First-principles data

Calculations on a scandium-on-silicon substitution neighboring interstitial oxygen in 4H-silicon carbide (in its lowest form at each charge) with r2SCAN (remark: the spin is unsure; not checked against measurements) yield a relaxation volume for q = +1, EF at the VBM of 18.0 Å³, a relaxation volume in charge state +1 with the Fermi level at the conduction band minimum of 18.3 Å³, a linear strain dependence of the formation energy under in-plane biaxial tension on (001), defect charge +1, Fermi level pinned at the valence band edge of -695 meV/%, a rate of change of the formation energy with uniaxial-stress tensile strain along [100], q = +1, Fermi energy at the valence band edge, lowest value over orientations of -325 meV/% and a maximum strain derivative of the defect formation energy over orientations, uniaxial tension along [100], charge state +1, Fermi level at the VBM of -184 meV/%.
Calculations on an yttrium-on-hafnium substitution neighboring interstitial hydrogen in monoclinic hafnium oxide (in its lowest form at each charge) with HSE06 (remark: the pair may not be bound; not checked against measurements) yield a relaxation volume for q = -2, EF at the VBM of 9.8 Å³, a relaxation volume in charge state -2 with the Fermi level at the conduction band minimum of 9.6 Å³, a linear strain dependence of the formation energy under in-plane biaxial tension on (001), defect charge -2, Fermi level pinned at the valence band edge of -219 meV/% and a ∂E_form/∂ε for [100] uniaxial loading with free lateral relaxation, tensile strain positive, charge -2, Fermi energy at the VBM of -135 meV/%.
Calculations on interstitial platinum in InP (indium phosphide) (in the lowest form on its migration path) with HSE06 (remark: the same calculation in r2SCAN missed its lab check) yield an Ω_rel at q = 0 of 13.7 Å³.
Calculations on a hafnium-on-aluminum substitution neighboring interstitial nitrogen in AlN (aluminum nitride) (in its lowest form at each charge) with DD-r2SCAN (remark: not checked against measurements) yield an Ω_rel at q = 0 of 16.9 Å³, a slope of the defect formation energy versus biaxial strain in the (001) plane (tensile positive) for charge state 0 of -525 meV/%, a lowest slope of formation energy vs. tensile strain among defect orientations, uniaxial stress along [100], charge 0 of -193 meV/% and a maximum ∂E_form/∂ε over orientations, uniaxial tension along [100] with lateral relaxation, charge state 0 of -184 meV/%.
Calculations on interstitial helium in AlSc (space group Pm3̄m) (most stable site, He next to 2 Sc) with r2SCAN (remark: rough, from a coarse k-mesh) yield a relaxation volume ΔV_rel of 9.2 Å³.
With r2SCAN, we obtain for a beryllium-on-boron substitution in cubic boron arsenide (in its lowest form at each charge) (remark: not checked against measurements) a relaxation volume for q = -1, EF at the VBM of 5.4 Å³, a relaxation volume in charge state -1 with the Fermi level at the conduction band minimum of 6.5 Å³, a linear strain dependence of the formation energy under in-plane biaxial tension on (001), defect charge -1, Fermi level pinned at the valence band edge of -73 meV/% and a ∂E_form/∂ε for [110] uniaxial loading with free lateral relaxation, tensile strain positive, charge -1, Fermi energy at the VBM of -36 meV/%.
Calculations on a rhodium-on-gallium substitution in GaP (gallium phosphide) (in its lowest form at each charge) with DD-r2SCAN (remark: the spin is unsure; not checked against measurements) yield an Ω_rel at q = 0 of -5.6 Å³, a (dE_f/dε_∥)_min over orientations, (001) biaxial strain, tension positive, q = 0 of -47 meV/%, a maximum dE_f/dε over defect orientations for biaxial tensile strain in the (001) plane, charge state 0 of 78 meV/%, a lowest slope of formation energy vs. tensile strain among defect orientations, uniaxial stress along [110], charge 0 of -98 meV/% and a maximum ∂E_form/∂ε over orientations, uniaxial tension along [110] with lateral relaxation, charge state 0 of 52 meV/%.
Calculations on interstitial boron in AlAs (aluminum arsenide) (in the lowest form on its migration path) with r2SCAN (remark: a rival form or path lies close; not checked against measurements) yield a relaxation volume for q = -1, EF at the VBM of 17.0 Å³ and a relaxation volume in charge state -1 with the Fermi level at the conduction band minimum of 20.1 Å³.
With HSE06, we obtain for interstitial silver in bixbyite yttrium oxide (in the lowest form on its migration path) (remark: a rival form or path lies close; not checked against measurements) a relaxation volume for q = +1, EF at the VBM of 12.1 Å³ and a relaxation volume in charge state +1 with the Fermi level at the conduction band minimum of 16.7 Å³.
With HSE06, we obtain for an aluminum-on-germanium substitution neighboring an oxygen vacancy in rutile germanium dioxide (in its lowest form at each charge) (remark: not checked against measurements) a relaxation volume for q = -1, EF at the VBM of 1.9 Å³, a relaxation volume in charge state -1 with the Fermi level at the conduction band minimum of -6.6 Å³, a linear strain dependence of the formation energy under in-plane biaxial tension on (001), defect charge -1, Fermi level pinned at the valence band edge of -131 meV/% and a ∂E_form/∂ε for [100] uniaxial loading with free lateral relaxation, tensile strain positive, charge -1, Fermi energy at the VBM of -36 meV/%.
Calculations on Cd on Sn's site in rutile SnO2 (space group P42/mnm) (in its lowest form at each charge) with HSE06 (remark: not checked against measurements) yield a relaxation volume for q = -2, EF at the VBM of 11.2 Å³, a relaxation volume in charge state -2 with the Fermi level at the conduction band minimum of -6.5 Å³, a linear strain dependence of the formation energy under in-plane biaxial tension on (001), defect charge -2, Fermi level pinned at the valence band edge of -168 meV/% and a ∂E_form/∂ε for [100] uniaxial loading with free lateral relaxation, tensile strain positive, charge -2, Fermi energy at the VBM of -35 meV/%.
With r2SCAN, we obtain for the tin–vacancy pair in cubic diamond (carbon) (in its lowest form at each charge) a relaxation volume for q = -1, EF at the VBM of 11.0 Å³, a relaxation volume in charge state -1 with the Fermi level at the conduction band minimum of 10.1 Å³, a biaxial strain coefficient of the defect formation energy ((001) plane, tensile positive), lowest value over all orientations, charge state -1, Fermi energy at the valence-band edge of -578 meV/%, a max. slope of formation energy vs. (001) biaxial tensile strain across orientational variants of the defect, q = -1, EF = VBM of -537 meV/%, a rate of change of the formation energy with uniaxial-stress tensile strain along [110], q = -1, Fermi energy at the valence band edge, lowest value over orientations of -456 meV/% and a maximum strain derivative of the defect formation energy over orientations, uniaxial tension along [110], charge state -1, Fermi level at the VBM of -115 meV/%.
With r2SCAN, we obtain for interstitial gallium in wurtzite beryllium oxide (in the lowest form on its migration path) (remark: a rival form or path lies close; not checked against measurements) a relaxation volume for q = +1, EF at the VBM of 20.5 Å³ and a relaxation volume in charge state +1 with the Fermi level at the conduction band minimum of 28.4 Å³.
With r2SCAN, we obtain for interstitial helium in W (tungsten) (space group Pm3̄n) (another low site, He next to 4 W, 1.61 Å from the nearest ideal W site) (remark: rough, from a coarse k-mesh) a relaxation volume ΔV_rel of 5.6 Å³.